First-principles data

PET-MAD-S 1.6 (machine-learned potential) run on Al2GaIn2As5 in No. 160, (11-20) surface plane, thickness t = 8.3 Å finished: surface energy = 0.65 J/m²
DFT-r2SCAN run on Zr2N2ClBr in No. 160, 2D sheet, 1 layer thick (remark: doubtful: it includes the strain energy of another functional's geometry) finished: energy of formation = -2.07 eV per atom
DFT-PBE run on WTaO4 in No. 65, Br on the O site (next to 2 Ta and 1 W), doped with 6.25% bromine finished: density of states within about 0.4 eV of the Fermi level = 0.509 states/eV per atom
PET-OMat-S (machine-learned potential) run on MgZn4S5 in R3m finished: elastic constant C44 = 25.21 GPa
SevenNet-0 (machine-learned potential) run on TiSi3C4 in No. 156, neutral C-site vacancy (site 3 of 4), 32-atom supercell, elemental reference states finished: defect formation energy = 2.57 eV
DFT-PBEsol run on 3C-SiC in F-43m, (110) surface, 10.8 Å film, hydrogen-capped finished: electron affinity = 3.36 eV
DFT-r2SCAN run on Sr3LiSbO6 in No. 167, Zn on the Li site, 1 of 4 replaced finished: substitution energy = 3.89 eV
DFT-PBEsol run on galena (lead sulphide) in No. 225, (110) surface plane, thickness t = 16.7 Å finished: surface energy = 0.44 J/m²
DFT-PBEsol run on Ta3Nb2Si4C in Imm2 finished: mean distance from Si to its 6 nearest neighbours = 2.689 Å
DFT-PBE run on PdCoGeSi in No. 4, (001) surface plane, thickness t = 9.4 Å finished: density of states within about 0.2 eV of the Fermi level = 0.606 states/eV per atom
DFT-PBE run on AlInO3 in No. 160, (11-20) surface plane, thickness t = 11.5 Å finished: mean distance to the nearest neighbour = 1.914 Å, distance between the film's outermost nuclei = 11.28 Å, shortest distance between two atoms = 1.720 Å
LAK run on Sn2PbBaO6 in No. 25 finished: mean electron mass = 0.26 electron masses
DFT-PBEsol run on Al2B2As3Sb in No. 8, (010) surface plane, thickness t = 3.7 Å finished: ionization potential = 5.27 eV
PET-OMat-S (machine-learned potential) run on pyrite-type silicon diphosphide, neutral Si-site vacancy, phosphorus-rich, 24 atoms/cell finished: defect formation energy = 2.50 eV
DFT-PBE run on ordered W0.5Mo0.5Te2 in No. 59, 2D sheet, 1 layer thick (remark: doubtful: it includes the strain energy of another functional's geometry) finished: energy of formation = -0.11 eV per atom
DFT (LDA) run on Ga2AlPAs2 in P3m1, (11-20) surface, 5.9 Å film finished: ionization potential = 5.33 eV
DFT-PBE run on Bi2O2Se in I4/mmm, (101) surface, 3.7 Å film finished: electron affinity = 3.45 eV
DFT-PBEsol run on antifluorite magnesium germanide in No. 225, neutral Ge-site vacancy, supercell of 24 atoms (remark: doubtful: the moment doesn't fit the electron count, so bands are partly filled on this k-mesh) finished: net spin moment of the cell = 0.815 μB, largest spin moment on one atom = 0.026 μB
DFT-PBEsol run on Sc5InN6 in P2/m, neutral N vacancy (site 4 of 4), 24-atom cell, from the pure elements finished: defect formation energy = 3.98 eV
DFT-PBE run on willemite-II silicon nitride, neutral Si-on-N antisite defect, supercell of 28 atoms finished: mean outward shift of the defect site's first shell of neighbours = 0.325 Å, largest shift of a host atom = 0.325 Å
PBE0 run on Hf3SSe5 in No. 156, As on the Se site (site 4 of 5), doped with 20% arsenic (remark: doubtful: the moment doesn't fit the electron count, so bands are partly filled on this k-mesh) finished: calculated gap between filled and empty levels = 0.000 eV, net spin moment of the cell = 0.500 μB, largest spin moment on one atom = 0.199 μB
DFT-HSE06 run on ordered PbSe0.6Te0.4 in No. 12, (100) surface plane, thickness t = 19.4 Å finished: calculated smallest direct gap = 1.032 eV
MACE-MPA-0 (machine-learned potential) run on C54 titanium digermanide, (100) surface plane, thickness t = 4.9 Å finished: surface energy = 1.18 J/m²
PET-OMat-S (machine-learned potential) run on Ge4SnSiN8 in R3m finished: energy of formation = -0.03 eV per atom
DFT-PBE run on ZnMg2O3 in No. 164, neutral Zn-site vacancy, 24-atom supercell under +3% (0001) biaxial strain ({111} of the parent cubic lattice), pure-element chemical potentials (remark: doubtful: it includes the strain energy of another functional's geometry) finished: defect formation energy = 5.03 eV
DFT-PBE run on Ag5PS4Cl2 in No. 38, Ge on the P site, 1 of 4 replaced (remark: doubtful: it includes the strain energy of another functional's geometry) finished: substitution energy = 0.43 eV
PET-OMat-S (machine-learned potential) run on Al4GaInN6 in No. 8 finished: bulk modulus = 173 GPa
vdW-DF-cx run on GeScSbSe4 in No. 160, 2D sheet, 1 layer thick finished: density of states within about 0.2 eV of the Fermi level = 0.365 states/eV per atom
rev-vdW-DF2 run on Ru3Re in No. 194, Mo on the Re site, 1 of 6 replaced finished: density of states within about 0.4 eV of the Fermi level = 0.757 states/eV per atom
PBE+rVV10L run on NiLiSSe in No. 156, (11-20) surface plane, thickness t = 3.5 Å finished: calculated band gap = 0.00 eV
HSE06@PBE run on Ga4In4SeS3Te4, 2D sheet (remark: doubtful) finished: electron affinity = 3.59 eV
DFT-PBEsol run on FeLiP in No. 129 finished: volume = 13.1 Å³ per atom